[PET-MAD-S 1.6 (machine-learned potential)] Al6AsP5 (Cm), -1% uniaxial strain along [001]: average volume per atom = 20.8 Å³ per atom
[HSE06] Pd4CoNiIn6 (I4/mmm): enthalpy of formation = -0.53 eV atom⁻¹
[r²SCAN] tetragonal Fe1 Ga3 Ir2 (#123): average DOS within approximately ±0.2 eV of the Fermi level = 0.250 states/eV per atom, Voigt–Reuss–Hill shear modulus = 105.9 GPa, Hill-averaged Young's modulus = 275.9 GPa, second-order elastic constant C11 = 377.0 GPa, second-order elastic constant C12 = 157.2 GPa, second-order elastic constant C13 = 164.4 GPa
[r²SCAN] monoclinic Cr1 Ir6 Mn3 Nb2 (#12) (remark: doubtful: it relaxed to a cell whose proportions differ from the given one's by over 8%): average volume per atom = 14.7 Å³ per atom
[r²SCAN] tetragonal Ge1 Ti1 V1 (#139): calculated energy band gap = 0.00 eV
[TM] Cu2CdSiSe2Te2 (Fmm2), -0.75% biaxial strain in the (100) plane: calculated energy band gap = 0.43 eV
[MACE-MPA-0 (machine-learned potential)] rhombohedral Nb3 Sb2 (#166) (remark: without LO-TO splitting): top zone-centre optical mode = 193 cm^-1
[MACE-MPA-0 (machine-learned potential)] rhombohedral Ag1 La1 Se2 (#166): enthalpy of formation = -1.27 eV atom⁻¹